[PBE0-D3(BJ)/SMD//B3LYP-D4] reaction of H3PO4 with Ge(OH)3–OSiH3 (model compound for oxidized SiGe) that cleaves the Ge–O linkage in aqueous solution, associative pathway, 2 additional explicit waters, etchant concentration 1 mol/L (remark: this method missed its lab check): Gibbs free energy of the reactant complex relative to the separated reactants at 25 °C = 12.1 kJ/mol, G(TS1) − G(separated reactants) for Ge–O formation at 25 °C = 21.1 kJ/mol, free energy of intermediate 1 (adduct) at 25 °C with respect to the separated reactants = 9.7 kJ/mol, Gibbs free energy change from the separated reactants to the second intermediate, an adduct, at 25 °C = 37.3 kJ/mol, Gibbs free energy of TS3 (Ge-O bond cleavage) relative to the separated reactants at 25 °C = 40.5 kJ/mol, relative free energy of the product complex (PC) at 25 °C, with the sum of the isolated reactants set to zero = 9.4 kJ/mol
[ωB97M-V/C-PCM//B3LYP-D4] Ge–Ge bond breaking in Ge(GeH3)2(OH)–GeH3 by neutral HF accompanied by H3O⁺ in aqueous medium, a molecular model of germanium, associative route in 1 M pre-associated etchant with 3 extra explicit solvent waters (remark: this method missed its lab check): Gibbs free energy of the reactant complex relative to the separated reactants at 25 °C = 26.4 kJ/mol, free energy of intermediate 1 (adduct) at 25 °C with respect to the separated reactants = 13.5 kJ/mol, ΔG_TS2 (Ge-Ge breaking, T = 25 °C, relative to the free reactants) = 169.9 kJ/mol, free energy of intermediate 2, with the bond cleaved and a new group on the centre, relative to the isolated reactants at 25 °C = 163.7 kJ/mol, ΔG(TS3, 2 H transfers) vs. separated reactants at 25 °C = 162.5 kJ/mol, relative free energy of the product complex (PC) at 25 °C, with the sum of the isolated reactants set to zero = 13.0 kJ/mol
[LC-ωPBE-D3(BJ)/SMD//B3LYP-D4] the aqueous cleavage of the Si-O bond of Si(OH)3-OH by F⁻, 1 further explicit water, etchant at 1 mol/L, associative path (remark: this method missed its lab check; with so few waters the separated reactants lie too high, so the etchant seems too reactive): Gibbs free energy of the reactant complex relative to the separated reactants at 25 °C = -10.7 kJ/mol, G(TS1) − G(separated reactants) for Si–F formation at 25 °C = 8.8 kJ/mol, G_rel of the intermediate (adduct, 25 °C, separated reactants as reference) = -4.5 kJ/mol, Gibbs free energy ΔG at 25 °C of the second transition state, in which the Si–O bond breaks and H is transferred, referenced to infinitely separated reactants = 53.7 kJ/mol, relative free energy of the product complex (PC) at 25 °C, with the sum of the isolated reactants set to zero = 5.4 kJ/mol
[PBE0-D3(BJ)/SMD//B3LYP-D4] aqueous H2O2–HCl oxidation of the Ge–H bond of Ge(GeH3)3–H as a molecular model of germanium, 3 additional explicit water molecules, 1 M preassociated etchant, single-step oxidation (remark: this method missed its lab check): Gibbs free energy of the reactant complex relative to the separated reactants at 25 °C = 28.3 kJ/mol, Gibbs free energy of the transition state (Ge–O and H–O formation, Ge–H and O–O cleavage) relative to the separated reactants at 25 °C = 102.5 kJ/mol, relative free energy of the product complex (PC) at 25 °C, with the sum of the isolated reactants set to zero = -352.8 kJ/mol
[PBE0-D3(BJ)/SMD//B3LYP-D4] aqueous Ta-O scission with the HF/H3O⁺ pair as the etchant (TaO(OH)2-OTaO(OH)2 cluster for Ta2O5), pathway with the new ligand coordinating to the metal first, 3 additional explicit waters, preformed etchant complex at 1 mol/L (remark: this method missed its lab check; includes the metal's uptake of water; the metal may hold too few waters; forms with a further bridge, which can be much lower, were left out): Gibbs free energy of the reactant complex relative to the separated reactants at 25 °C = -85.5 kJ/mol
[ωB97M-V/C-PCM//B3LYP-D4] F⁻ cleavage of Si-C in Si(OH)3-CF3(aq), a cluster model of a low-κ film as made or after plasma, associative pathway, 3 additional explicit waters, etchant concentration 1 mol/L (remark: this method missed its lab check): Gibbs free energy of the reactant complex relative to the separated reactants at 25 °C = -5.6 kJ/mol, G(TS1) − G(separated reactants) for Si–F formation at 25 °C = 6.6 kJ/mol, G_rel of the intermediate (adduct, 25 °C, separated reactants as reference) = -27.8 kJ/mol, Gibbs free energy change ΔG on going from the separated reactants to the second TS (Si–C scission and hydrogen transfer) at 25 °C = 33.6 kJ/mol, relative free energy of the product complex (PC) at 25 °C, with the sum of the isolated reactants set to zero = -87.9 kJ/mol
[ωB97M-V/C-PCM//B3LYP-D4] aqueous H3PO4–H3O⁺ etching of the Si-O bond of Si(OH)2-O in the ring cluster Si(OH)2O(SiH2O) (model of strained SiO2), associative route in 1 M pre-associated etchant with 3 extra explicit solvent waters (remark: this method missed its lab check): Gibbs free energy of the reactant complex relative to the separated reactants at 25 °C = 28.0 kJ/mol, G(TS1) − G(separated reactants) for Si–O formation at 25 °C = 34.5 kJ/mol, G_rel of the intermediate (adduct, 25 °C, separated reactants as reference) = 10.2 kJ/mol, Gibbs free energy ΔG at 25 °C of the second transition state, in which the Si–O bond breaks and H is transferred, referenced to infinitely separated reactants = 10.1 kJ/mol, relative free energy of the product complex (PC) at 25 °C, with the sum of the isolated reactants set to zero = -66.2 kJ/mol
[PBE0-D3(BJ)/SMD//B3LYP-D4] Si-H bond breaking by aqueous NH2O⁻ etchant on silicon (Si(SiH3)F2-H cluster model), associative pathway, 3 additional explicit waters, etchant concentration 1 mol/L (remark: this method missed its lab check): Gibbs free energy of the reactant complex relative to the separated reactants at 25 °C = 26.2 kJ/mol, free energy of intermediate 1 (adduct) at 25 °C with respect to the separated reactants = -54.8 kJ/mol, G(TS2) − G(separated reactants) for the Si–O bond-forming and H-transfer step at 25 °C = -11.1 kJ/mol, Gibbs free energy change from the separated reactants to the second intermediate, an adduct, at 25 °C = -30.3 kJ/mol, ΔG of the third saddle point relative to separated reactants, concerted Si-H breaking and H transfer, 25 °C = -10.1 kJ/mol, relative free energy of the product complex (PC) at 25 °C, with the sum of the isolated reactants set to zero = -128.5 kJ/mol
[LC-ωPBE-D3(BJ)/SMD//B3LYP-D4] aqueous cleavage of the Sn-O bond of Sn(OH)3-OGa(OH)2(H2O) (a cluster model of an oxide of In, Ga, Zn or Sn, such as IGZO or ITO) by H3PO4, 3 additional explicit water molecules, 1 M etchant, pathway in which the metal first binds the incoming group (remark: this method missed its lab check; includes the metal's uptake of water; the metal may hold too few waters; forms with a further bridge, which can be much lower, were left out): Gibbs free energy of the reactant complex relative to the separated reactants at 25 °C = -72.5 kJ/mol, G(TS1) − G(separated reactants) for Sn–O formation at 25 °C = -49.7 kJ/mol, G(intermediate) − G(separated reactants) at 25 °C (bond intact, new non-aqua ligand on the metal) = -108.4 kJ/mol, G_rel of the second TS (Sn–O bond rupture with 2 H transfers, 25 °C, isolated reactants = 0) = -41.4 kJ/mol, relative free energy of the product complex (PC) at 25 °C, with the sum of the isolated reactants set to zero = -79.3 kJ/mol
[r2SCAN-D4/SMD//B3LYP-D4] the aqueous cleavage of the Si-O bond of Si(OH)3-OC(O)CH3 (a cluster model of deposited SiO2) by acid hydrolysis with H3O⁺, 3 further explicit waters, etchant at 1 mol/L, associative path (remark: this method missed its lab check; probably too high, as the hydronium must stay beside the bond): Gibbs free energy of the reactant complex relative to the separated reactants at 25 °C = 20.8 kJ/mol, G(TS1) − G(separated reactants) for Si–O formation at 25 °C = 56.2 kJ/mol, G_rel of the intermediate (adduct, 25 °C, separated reactants as reference) = 41.4 kJ/mol, Gibbs free energy ΔG at 25 °C of the second transition state, in which the Si–O bond breaks and H is transferred, referenced to infinitely separated reactants = 44.3 kJ/mol, relative free energy of the product complex (PC) at 25 °C, with the sum of the isolated reactants set to zero = 12.1 kJ/mol
[ωB97M-V/SMD//B3LYP-D4] Sn–O bond cleavage in Sn(CH3)2(OH)-OSn(OH)2CH3 (tin-oxo photoresist cluster model) by H3PO4 in aqueous solution, 3 additional explicit water molecules, 1 M etchant, pathway in which the metal first binds the incoming group (remark: this method missed its lab check; includes the metal's uptake of water; the metal may hold too few waters; forms with a further bridge, which can be much lower, were left out): Gibbs free energy of the reactant complex relative to the separated reactants at 25 °C = -36.6 kJ/mol, Gibbs energy of the first transition state relative to the separated reactants (Sn-O forms and Sn-O breaks, 25 °C) = -21.3 kJ/mol, G(intermediate) − G(separated reactants) at 25 °C (bond intact, new non-aqua ligand on the metal) = -48.1 kJ/mol, relative free energy of the product complex (PC) at 25 °C, with the sum of the isolated reactants set to zero = -39.2 kJ/mol
[LC-ωPBE-D3(BJ)/SMD//B3LYP-D4] oxidation of the Ge–Si bond in the SiGe cluster model Ge(OH)F2-SiH3 by HO2⁻ in water, with 3 extra water molecules treated explicitly, 1 mol L⁻¹ etchant, oxidation via a multistep mechanism (remark: this method missed its lab check): Gibbs free energy of the reactant complex relative to the separated reactants at 25 °C = -12.5 kJ/mol, first transition-state Gibbs energy referenced to infinitely separated reactants (germanium–oxygen bond formation and 2 hydrogen transfers, 25 °C) = 16.2 kJ/mol, free energy of intermediate 1 (adduct) at 25 °C with respect to the separated reactants = 13.5 kJ/mol, ΔG(separated reactants → intermediate 2) at 25 °C (bond cleavage with no replacement) = -75.9 kJ/mol, Gibbs energy of the third transition state relative to the separated reactants (2 Ge-O bonds form and O-O breaks, 25 °C) = 4.3 kJ/mol, relative free energy of the product complex (PC) at 25 °C, with the sum of the isolated reactants set to zero = -506.4 kJ/mol